r2SCAN run on LaMgNi2(001) surface [Pmma], spin-restricted finished: γ_surf = 0.68 J/m2
r²SCAN+rVV10 run on Li4Hf3S8 [R-3m] finished: bulk modulus = 52 GPa
r2SCAN run on Hf2GeN(10-12) surface [P6_3/mmc] finished: vacuum work function = 3.96 eV
HSE06 run on Ba3CdTa2O9 (barium cadmium tantalate) [P-3m1] finished: volume = 14.5 A^3/atom
r2SCAN run on Ga11AlSi36C36N12 [Cm] finished: formation energy per atom = -0.41 eV/atom
r²SCAN+rVV10 run on shandite-type Rh3Sn2S2 finished: mass density = 8.25 g cm⁻³, decomposition energy (negative if stable) = 13 meV/atom, atomisation energy per atom = 4.94 eV/atom, total density of states (TDOS) at E_F = 0.54 per eV per atom; vs measured: density = 8.243 g/cm³ (trigonal, X-ray density)
r2SCAN run on MnFeGe(01-12) surface [P-3m1] finished: vacuum work function = 4.37 eV
PBEsol run on Fe2GeSi [P4/mmm] finished: modulus of rigidity (G) = 85 GPa, Young's modulus = 228 GPa
r²SCAN+rVV10 run on NaLaSe2 [R-3m] finished: mass density = 4.74 g cm⁻³, decomposition energy (negative if stable) = -46 meV/atom, atomisation energy per atom = 4.70 eV/atom
optB86b-vdW run on NaNb2Te4 [P3m1] finished: formation energy per atom = -0.52 eV/atom
r2SCAN run on CaZn4 [I4/mmm] finished: formation energy per atom = -0.26 eV/atom
PBEsol run on Sc3TlB(210) surface [Pm-3m] finished: vacuum work function = 3.24 eV
the study of a defect (r²SCAN+rVV10, along one configuration coordinate) run on As16S17 [P1], Ti on As's site finished: full width at half maximum of the defect emission at 300 K = 0.37 eV, defect electron-phonon coupling strength (Huang-Rhys S) = 29.6
HSE06 run on PbBiO(PO4) [P-1] finished: computed energy gap = 4.67 eV
r²SCAN+rVV10 run on ordered Hf0.2Ti0.8Se2 [P-3m1] finished: total magnetic moment per atom = 0.00 μB per atom
r²SCAN+rVV10 run on La6Ge2AsTe3 [C2/m] finished: mass density = 6.18 g cm⁻³, decomposition energy (negative if stable) = 0 meV/atom, atomisation energy per atom = 5.32 eV/atom, total density of states (TDOS) at E_F = 0.23 per eV per atom